r2SCAN meta-GGA run on rhombohedral ZnIn₂SnO₆ (No. 146) finished: K0 = 181 GPa